apatite-type Ba₅V₃O₁₂F
functional: DFT-r2SCAN
electron density of states mass: 16 m_e
effective density of conduction states at 300 K: 1.7e+21 per cm³
distance to the next conduction band: 0.00 eV
hole mass: 22 m_e
hole density of states mass: 19 m_e
effective density of valence states at 300 K: 2e+21 per cm³

La₃ZrSb₅ (P6₃/mcm, no. 193)
functional: r2SCAN+rVV10
unscreened plasma energy of free electrons: 3.14 eV
least unscreened plasma energy over polarisations: 1.92 eV
lowest plasmon: 14.52 eV
sunlight absorbed by an opaque piece: 50 %
daylight through a 10 nm film: 25 %
width of hyperbolic range: 0.00 eV

Sr2Cu3Zn (Fmmm)
functional: DFT-r2SCAN
mean Bader charge (Sr): 1.34 e
mean Bader charge (Cu): -0.72 e
mean Bader charge (Zn): -0.52 e

Rb₂PtRh₂S₄ (Fmmm, no. 69)
functional: DFT-r2SCAN
sizes of spin moments (with spin-orbit coupling, Rh): 0.66 μB